With r2SCAN+U, we obtain for Co2MgO3 [I4/mmm] a largest atomic moment of 2.59 μB, a magnetisation of 0.00 T and a lead of parallel spins over the best other order of -65 meV per magnetic atom.
Calculations on FeRh3Bi12 [R-3] with r2SCAN+rVV10 yield a largest atomic moment of 2.03 μB, a magnetisation of 0.00 T, a size of the spin polarisation at Fermi level of 0.00 % and a lead of parallel spins over the best other order of -8 meV per magnetic atom.
With r2SCAN+U, we obtain for MoNi2O5 [P-1] a largest atomic moment of 1.65 μB, a magnetisation of 0.00 T and a lead of parallel spins over the best other order of -16 meV per magnetic atom.
Calculations on Mn2SiO5 [I41/a] with r²SCAN yield a largest atomic moment of 3.22 μB, a magnetisation of 0.00 T and a lead of parallel spins over the best other order of -52 meV per magnetic atom.
With r²SCAN, we obtain for SnMnIr2 [Pmmm] a largest atomic moment of 3.85 μB, a magnetisation of 0.00 T, a size of the spin polarisation at Fermi level of 0.00 % and a lead of parallel spins over the best other order of -113 meV per magnetic atom.
Calculations on HfMoCo5Zn2Sn [C2/m] with r²SCAN yield a largest atomic moment of 1.33 μB, a magnetisation of 0.00 T, a size of the spin polarisation at Fermi level of 0.00 % and a lead of parallel spins over the best other order of -31.6 meV per magnetic atom.
With r2SCAN+rVV10, we obtain for TiNi2Te3 [P21/m] a largest atomic moment of 0.64 μB, a magnetisation of 0.00 T, a size of the spin polarisation at Fermi level of 0.00 % and a lead of parallel spins over the best other order of -8.9 meV per magnetic atom.
Calculations on FeCoNiCuO4 [P21/c] with r2SCAN+U yield a largest atomic moment of 3.86 μB, a magnetisation of 0.00 T and a lead of parallel spins over the best other order of -69 meV per magnetic atom.
Calculations on IrScBiO6 [P312] with r2SCAN+rVV10 yield a largest atomic moment of 0.94 μB and a magnetisation of 0.00 T.
Calculations on Fe4SrC3 [P4/mmm] with r²SCAN yield a largest atomic moment of 2.11 μB, a magnetisation of 0.00 T, a size of the spin polarisation at Fermi level of 0.00 % and a lead of parallel spins over the best other order of -118 meV per magnetic atom.
Calculations on Hf3O4 [Cmc21] with r²SCAN (remark: the magnetic order is undecided) yield a largest atomic moment of 0.15 μB, a magnetisation of 0.03 T and a size of the spin polarisation at Fermi level of 13 %.
Calculations on molybdenum pentoxide [Pc] with r2SCAN+U yield a largest atomic moment of 1.43 μB, a magnetisation of 0.00 T and a lead of parallel spins over the best other order of -81 meV per magnetic atom.